First-principles data

## HfIrZn intermetallic (space group Pnma, No. 62), (101)-oriented surface
DFT-r2SCAN results
γ_surf: 1.7 J/m^2

## MgAg₃Sn intermetallic (space group Cmcm, No. 63)
DFT-r2SCAN results
mass density: 8.10 g cm⁻³
signed distance to the hull of all other phases (positive above): 83 meV per atom
cohesive energy Ec: 2.73 eV per atom
density of states at the Fermi energy: 0.28 per eV per atom

## SrRhGe2 (space group Cmcm)
linear response in r2SCAN results
r2SCAN electron-phonon coupling strength: 0.71

## Sr2BeO3 (space group Cmce)
PBEsol, with the gap widened to HSE06's results
high-frequency dielectric constant with the band gap corrected to the HSE06 value: 3.3
static dielectric constant with the band gap corrected to the HSE06 value: 16.4